Simulation summary

YAu4Sn (P6/mmm) was studied in GGA-PBEsol (remark: without LO-TO splitting), where its ω_max(Γ) equals 193 1/cm. LaBiO2Se (P21/m) was studied in LDA (VWN) (remark: doubtful), where its reciprocal of the direction-averaged inverse hole effective mass equals 0.923 mₑ. CaSn2S3 (P-3m1) was studied in TM, where its formation enthalpy equals -1.0 eV atom⁻¹. TaNbZn2 (P4/mmm) was studied in MS0 (remark: doubtful), where its mean carrier speed at the Fermi energy equals 6.065 10⁵ m/s. AsCl2Br (P1) was studied in HSE06+D3, where its calculated E_g (direct) equals 4.148 eV. Within MACE-MPA-0+D3(BJ) (machine-learned potential), YGeNO2 (Imma) is found to have a formation enthalpy of -2.0 eV atom⁻¹. Lu3ScB8 (P6/mmm) (+1% biaxial strain in the (11-20) plane) was studied in GGA-PBEsol, where its DOS within ~0.4 eV of E_F equals 0.293 states/eV per atom, its E_strained − E_unstrained equals 3.136 meV/atom and its average in-plane stress (tensile positive) equals 4.632 GPa. Within MS-PBEl, AlTe (Fm-3m) (-1.5% uniaxial strain parallel to [001]) is found to have a volume of 24 Å³ per atom. Within GGA-PBEsol, LiBa2NS (P4/mmm) is found to have an elastic tensor component C33 of 89.32 GPa, an elastic tensor component C44 of 20.11 GPa, a ν_H of 0.254, a polycrystalline longitudinal sound velocity of 4.345 km s⁻¹, a v_t (polycrystal) of 2.494 km s⁻¹ and a θ_D from elastic constants of 289.3 K. cubic perovskite BaMoO3 (-1% uniaxial strain parallel to [001]) was studied in WC, where its volume equals 13 Å³ per atom. ZrHf2C2 (Immm) was studied in r²SCAN, where its DOS within ~0.2 eV of E_F equals 0.422 states/eV per atom, its ħω_p (directional average) equals 4.226 eV and its direction-averaged ρλ equals 14.29 10⁻¹⁶ Ω m². NiRhF6 (R-3) (+2.4% biaxial strain in the (0001) plane, other dimensions held) was studied in sX-LDA, where its total magnetic moment per atom equals 0.4 μB/atom. Within v2-sregTM, Sc2HfIr2 (P-3m1) is found to have a calculated E_gap of 0.0 eV. Within GGA-PBEsol, Nb2Ni3Co (R-3m) (7.5 GPa) is found to have a calculated E_gap of 0.0 eV. Within r²SCAN, Y3Fe2Zn (P4/mmm) (remark: doubtful: it relaxed to a cell whose proportions differ from the given one's by over 8%) is found to have a DOS within ~0.2 eV of E_F of 0.945 states/eV per atom, a spin polarization around the Fermi energy of -27.16 % and a largest local spin magnetic moment μ_spin of 2.778 Bohr magnetons. MnP-type NiSi (biaxially strained by +1% in the (100) plane) was studied in HSE06 (remark: doubtful), where its DOS within ~0.2 eV of E_F equals 0.204 states/eV per atom. CaScCu2Pb2 (P-3m1) was studied in r²SCAN, where its lattice parameter along the a axis equals 4.512 Å, its cell parameter along the c axis equals 7.549 Å, its volumetric mass density equals 7.817 g/cc and its mean NN distance equals 2.808 Å. Within r²SCAN, TaNb3As4P4 (P1) is found to have a volume of 17 Å³ per atom. Within LDA, Cu2AuSbSe4 (I-42m) (remark: doubtful: it includes the strain energy of another functional's geometry) is found to have a formation enthalpy of 0.0 eV atom⁻¹. Within AFQMC, BaTe (Pm-3m) is found to have a bulk elastic modulus of 38 GPa. In experiments on BaTe (Pm-3m), the bulk modulus is 27.5 GPa (8-coordinate, high-pressure phase). In3Al2AsSb4 (R3m) was studied in PET-MAD-S 1.6 (machine-learned potential) (remark: without LO-TO splitting), where its ω_max(Γ) equals 348 1/cm. Within rev-vdW-DF2, KRb3Sr4As4 (I4mm) is found to have a calculated E_gap of 0.7 eV. Within PBEsol+D3(BJ), Cd3PBrI2 (Pm) (remark: doubtful: it includes the strain energy of another functional's geometry) is found to have a formation enthalpy of -0.6 eV atom⁻¹. Sc3YO6 (P3m1) was studied in GGA-PBEsol, where its volume equals 11 Å³ per atom.